DFT results

hexagonal boron nitride, V_{B}, at the measured lattice, charge -2, spin 1/2, about Cs symmetry, nucleus: B with 3 N at 1.39 to 1.47 Å, 1.39 Å from the atom with the most spin, mean of 2 alike; r2SCAN on HSE06 geometries (remark: in a test radical the isotropic part was over 25% off the all-electron value); isotropic ¹¹B hyperfine coupling constant: -11.0 MHz; dipolar hyperfine coupling T of ¹¹B (A∥ = a_iso + 2T): 3.31 MHz
4H-silicon carbide, V_{C}–B_{Si} pair, 4H polytype, charge 0, spin 1/2, on the hexagonal site of C and the quasi-cubic site of Si, about Cs symmetry, nucleus: B with 3 C at 1.63 to 1.64 Å, part of the defect, 3.54 Å from the atom with the most spin; PBEsol on HSE06 geometries; isotropic ¹¹B hyperfine coupling constant: -0.46 MHz; dipolar hyperfine coupling T of ¹¹B (A∥ = a_iso + 2T): 0.60 MHz; ¹¹B nuclear quadrupole coupling eQV_zz/h: 3.74 MHz; atomic spin population (Voronoi partitioning): 0.007 electrons